Simulation summary

We ran r2SCAN on r2SCAN+rVV10 geometries on a C atom (bonded to 2 H, C and Ga; one of 3 alike) of intact adsorbed GaEt3 on amorphous Si3N4 with 4.3 NH2 and 4.3 NH per nm² (coverage 0.86 per nm²) (remark: one small patch, and a learned potential made the glass; the surface is metastable, as it has a lower form) and found that its Bader charge of C (ground state) is -0.35 e, its Bader charge of C (with the core hole, counting its charge) is -1.18 e, its adsorbate's gain of Bader electrons with the core hole (which overstates the charge transfer) is 0.11 and its range of the initial-state C 1s shifts over the like atoms (highest less lowest) is 0.22 eV. We ran r2SCAN on r2SCAN+rVV10 geometries on a C atom (in C2H6N; bonded to 3 H and N; one of 2 alike) of the adsorbed product of the step HfCp(NMe2)3 → Hf(C5H5)(NMe2)2* + NMe2* on pristine TiN (100) facet (adsorption density 0.86 nm⁻²) (remark: the program warned about the relaxation's electronic state; the product may have lower forms) and found that its Bader charge of C (ground state) is 0.35 e. We ran r2SCAN on r2SCAN+rVV10 geometries on a C atom (bonded to 3 H and C) of intact adsorbed EtI on bare Cu(111) slab (adsorption density 1.14 nm⁻²) and found that its Bader charge of C (ground state) is -0.04 e, its Bader charge of C (with the core hole, counting its charge) is -1.11 e and its adsorbate's gain of Bader electrons with the core hole (which overstates the charge transfer) is 0.56. When a C atom (in CH3; bonded to 3 H, and to Si of the surface) of reacted AlMe2(OiPr) (split into C4H10AlO (on Si) and CH3 (on Si)) on bare Si(100), with buckled dimers (p(2×2)) (coverage 0.85 per nm²) is calculated with r2SCAN on r2SCAN+rVV10 geometries (remark: other products may be lower), the Bader charge of C (ground state) is -0.71 e, the Bader charge of C (with the core hole, counting its charge) is -1.40 e and the adsorbate's gain of Bader electrons with the core hole (which overstates the charge transfer) is 0.25. When interstitial C in α-Al2O3 in R-3c (charge +4, atom: C with 4 O at 1.37 to 1.43 Å and 2 Al at 2.18 to 2.24 Å, part of the defect) is calculated with r2SCAN meta-GGA (remark: metastable, as the same atoms form a lower defect), the Bader charge of C (ground state) is 2.10 e. When a C atom (bonded to 3 H and N; one of 10 alike) of intact adsorbed Ta(NMe2)5 on hydroxylated monoclinic HfO2(-111), with 2.3 terminal OH and 2.3 bridging OH per nm² (coverage 0.76 per nm²) is calculated with r2SCAN on r2SCAN+rVV10 geometries (remark: at best metastable, as a reacted form is lower), the Bader charge of C (ground state) is 0.43 e, the Bader charge of C (with the core hole, counting its charge) is -0.76 e, the adsorbate's gain of Bader electrons with the core hole (which overstates the charge transfer) is 0.12 and the range of the initial-state C 1s shifts over the like atoms (highest less lowest) is 0.44 eV. When a C atom (bonded to 3 C; the higher in binding energy of 2 such) of gaseous 2,4-dimethyl-1,3-pentadiene (Hdmpd) (one molecule in free space) is calculated with r2SCAN on r2SCAN+rVV10 geometries, the Bader charge of C (ground state) is -0.13 e and the Bader charge of C (with the core hole, counting its charge) is -1.19 e. When a C atom (in C9H15Pt; bonded to 3 H and Pt; C-Pt 2.05 Å) of the adsorbed product of the step Pt(MeCp)Me3 → C9H15Pt* + H* (Pt(MeCp)Me3 dissociates at a C-H bond of the ring's methyl) on bare Ir(111) slab (adsorption density 0.98 nm⁻²) is calculated with r2SCAN on r2SCAN+rVV10 geometries (remark: the product may have lower forms), the Bader charge of C (ground state) is -0.09 e. We ran r2SCAN on r2SCAN+rVV10 geometries on a C atom (bonded to 3 H and C; one of 2 alike) of intact adsorbed Mg(EtCp)2 on OH-terminated α-cristobalite SiO₂(101) bearing 4.9 single Si–OH groups per square nanometer (adsorption density 0.61 nm⁻²) and found that its Bader charge of C (ground state) is 0.06 e, its Bader charge of C (with the core hole, counting its charge) is -1.09 e, its adsorbate's gain of Bader electrons with the core hole (which overstates the charge transfer) is 0.04 and its range of the initial-state C 1s shifts over the like atoms (highest less lowest) is 0.07 eV. We ran r2SCAN meta-GGA on carbon in an interstitial position in V in Im-3m, #229 (lowest-energy site, C coordinated by 6 V) (remark: run without spin, though r2SCAN would give the crystal moments) and found that its Bader charge of C is -1.86 e and its Bader volume of C is 10.4 Å³. We ran r2SCAN on r2SCAN+rVV10 geometries on a C atom (in C5H7O2; bonded to O and 2 C; one of 2 alike) of reacted acetylacetone (enol) (split into C5H7O2 (on Mg) and H (on O)) on pristine MgO (100) facet (adsorption density 0.71 nm⁻²) (remark: other products may be lower) and found that its Bader charge of C (ground state) is 0.74 e. When a C atom (bonded to H, N and 2 C; one of 2 alike) of intact adsorbed SiH3(NiPr2) on clean amorphous InGaZnO₄ (adsorption density 0.86 nm⁻²) is calculated with r2SCAN on r2SCAN+rVV10 geometries (remark: one small patch, and a learned potential made the glass; partly dissociated, with a bond stretched by over 18%; at best metastable, as a reacted form is lower; a bond of the surface opens), the Bader charge of C (ground state) is 0.32 e, the Bader charge of C (with the core hole, counting its charge) is -0.73 e, the adsorbate's gain of Bader electrons with the core hole (which overstates the charge transfer) is 0.16 and the range of the initial-state C 1s shifts over the like atoms (highest less lowest) is 0.10 eV.